First-principles data

RPBE//rev-vdW-DF2 run on reaction Ru(tmm)(CO)3* → Ru(tmm)(CO)2* + CO* on Al-terminated RuAl(100) precovered with 3.1 CH3CH(CH2)CH3 per nm², 1.61 nm² cell, tmm: trimethylenemethane (remark: the reactant is unbound in this method, so this means little) finished: reaction barrier measured from the adsorbed reactant = 0.83 eV
RPBE//rev-vdW-DF2 run on the reaction CHNH* → HCN* + H* on Al-terminated Ni2Al3(10-11) finished: reaction barrier measured from the adsorbed reactant = 1.86 eV
r2SCAN+rVV10//rev-vdW-DF2 run on elementary step CHCO* + * → CHC* + O* on Rh(100) (remark: the same calculation in rev-vdW-DF2 missed its lab check) finished: reaction barrier measured from the adsorbed reactant = 1.76 eV
rev-vdW-DF2 run on decomposition of surface-bound Ir(cyclo-CH2CHCHCHCHCH) to adsorbed Ir and adsorbed cyclo-CH2CHCHCHCHCH on iridium (100) (remark: this method missed its lab check; an earlier saddle may be higher) finished: reaction barrier measured from the adsorbed reactant = 0.67 eV
r2SCAN+rVV10//rev-vdW-DF2 run on CCN(a) → CN(a) + C(a) on the platinum (111) surface (remark: the same calculation in rev-vdW-DF2 missed its lab check) finished: reaction barrier measured from the adsorbed reactant = 1.29 eV
optB88-vdW//rev-vdW-DF2 run on reaction Al(Me-amd)I* → AlI* + Me-amd* on Al/Cu-terminated η2-CuAl(001) (axes b < c < a), Me-amd: N,N'-dimethylacetamidinate (remark: the same calculation in rev-vdW-DF2 missed its lab check; the saddle has no imaginary mode on a rigid slab) finished: reaction barrier measured from the adsorbed reactant = 0.97 eV
optB88-vdW//rev-vdW-DF2 run on the reaction Ni(CH2CHCH2)(Cp)* → Ni(cyclo[CCHCHCHCH])(CH2CHCH2)* + H* on Ni/Si-terminated NiSi(111) precovered with 7.8 Ni per nm², 1.16 nm² cell (remark: the same calculation in rev-vdW-DF2 missed its lab check on clean surfaces' barriers; an adsorbed state may be short-lived) finished: reaction barrier measured from the adsorbed reactant = 0.80 eV
optB88-vdW//rev-vdW-DF2 run on dissociation of adsorbed RuOF4 into adsorbed RuF4 and O on NH-precovered Ru(0001) (7.9 NH per nm²), in-plane cell area 1.02 nm² (remark: the same calculation in rev-vdW-DF2 missed its lab check on clean surfaces' barriers; the layer rearranges into a higher form than its reference, and a lower one may exist) finished: reaction barrier measured from the adsorbed reactant = 0.62 eV, apparent activation energy relative to the gas-phase reactant = -3.76 eV, ETS(covered) − ETS(clean), both relative to the gas phase = 0.88 eV
optB88-vdW//rev-vdW-DF2 run on dissociation of adsorbed CH2CCHCCH2 to adsorbed CH2CCCCH2 and H on Sc/Si-terminated ScSi(010) (unit cell with c < a < b) (remark: the same calculation in rev-vdW-DF2 missed its lab check) finished: reaction barrier measured from the adsorbed reactant = 1.26 eV
rev-vdW-DF2 run on dissociation of adsorbed SiH3OCH3 into adsorbed SiH2OCH3 and adsorbed H on the Si-terminated (021) surface of ZrSi2 (c < a < b setting) (remark: this method missed its lab check) finished: reaction barrier measured from the adsorbed reactant = 0.27 eV, apparent activation energy relative to the gas-phase reactant = -0.63 eV
optB88-vdW//rev-vdW-DF2 run on the reaction MoCl5* → MoCl4* + Cl* on Mo(110) precovered with 5.3 CO per nm², 1.12 nm² cell (remark: the same calculation in rev-vdW-DF2 missed its lab check on clean surfaces' barriers; an adsorbed state may be short-lived; it may split as it lands) finished: reaction barrier measured from the adsorbed reactant = 0.19 eV
RPBE//rev-vdW-DF2 run on reaction SiH3N(CH3)2* → N(CH3)2* + SiH3* on Ni-terminated δ-Ni2Si(100) (axes b < a < c) precovered with 5.7 CO per nm², in-plane cell area 1.05 nm² (remark: the layer rearranges into a higher form than its reference, and a lower one may exist; an adsorbed state may be short-lived; it may split as it lands; only an estimate, as no saddle converged) finished: reaction barrier measured from the adsorbed reactant = 1.54 eV
r2SCAN+rVV10//rev-vdW-DF2 run on decomposition of adsorbed SiI to I and Si adatoms over cobalt/silicon-terminated CoSi2(110) (remark: the same calculation in rev-vdW-DF2 missed its lab check) finished: reaction barrier measured from the adsorbed reactant = 0.54 eV
rev-vdW-DF2 run on cyclo[CCHCHCHCH]* → cyclo[CCCHCHCH]* + H* on Hf/N-terminated HfN(100) (remark: this method missed its lab check) finished: reaction barrier measured from the adsorbed reactant = 1.73 eV
r2SCAN+rVV10//rev-vdW-DF2 run on the reaction Mo((CH3)3CN)2(N(CH3)2)2* → Mo((CH3)3CN)2(N(CH3)2)* + N(CH3)2* on Si-terminated tetragonal MoSi2(112) precovered with 1.8 (CH3)3CN per nm², 1.65 nm² cell (remark: the same calculation in rev-vdW-DF2 missed its lab check on clean surfaces' barriers; the surface itself rearranges; the barrier may be far too high, as the path may not begin at the reactant's lowest pose; the layer rearranges into a higher form than its reference, and a lower one may exist) finished: reaction barrier measured from the adsorbed reactant = 1.05 eV
r2SCAN+rVV10//rev-vdW-DF2 run on the reaction Al(CH3)2Cl* → Al(CH3)Cl* + CH3* on Al/Ni-terminated NiAl(110) precovered with 3.7 (Cp) per nm², 1.64 nm² cell (remark: the same calculation in rev-vdW-DF2 missed its lab check on clean surfaces' barriers) finished: reaction barrier measured from the adsorbed reactant = 1.09 eV, apparent activation energy relative to the gas-phase reactant = 0.28 eV
rev-vdW-DF2 run on Rh(CH2CHCH2)(CO)2* ⟶ Rh(CO)2* + CH2CHCH2* on Al/Rh-terminated RhAl(110) with a CH3CH(CH2)CH3 areal density of 2.0 per nm², in-plane cell area 1.01 nm² (remark: this method missed its lab check on clean surfaces' barriers; the layer rearranges into a higher form than its reference, and a lower one may exist) finished: reaction barrier measured from the adsorbed reactant = 0.61 eV, apparent activation energy relative to the gas-phase reactant = -2.46 eV, ETS(covered) − ETS(clean), both relative to the gas phase = -0.04 eV
optB88-vdW//rev-vdW-DF2 run on the reaction SiH3N(CH3)2* → N(CH3)2* + SiH3* on Ru/Si-terminated CsCl-type RuSi(110) precovered with 2.1 tmm per nm², 0.97 nm² cell, tmm: trimethylenemethane (remark: the same calculation in rev-vdW-DF2 missed its lab check on clean surfaces' barriers; an adsorbed state may be short-lived; it may split as it lands; the layer rearranges into a higher form than its reference, and a lower one may exist; only an estimate, as no saddle converged) finished: reaction barrier measured from the adsorbed reactant = 1.62 eV